Computed values

The Ti$_{\mathrm{Si}}$-C$_{\mathrm{i}}$ associate in 4H-silicon carbide (4H polytype, charge 0, Cs symmetry) was studied in PBEsol at r2SCAN's lattice, where its bond length C-C (at the defect) equals 1.351 Å.